Calculated properties

Compound & Symmetry & Case & Theory & Remark & True tensile stress (at 12.5% tensile strain) [GPa] & True tensile stress (at 15% tensile strain) [GPa] & True tensile stress (at 17.5% tensile strain) [GPa] & True tensile stress (at 20% tensile strain) [GPa] \\
\hline
CaF$_{2}$ & No. 225 & fluorite-type structure, in tension along [111], other stresses relaxed & r2SCAN meta-GGA & past the first instability in r2SCAN & 6.60 & 6.77 & 6.67 & 6.44 \\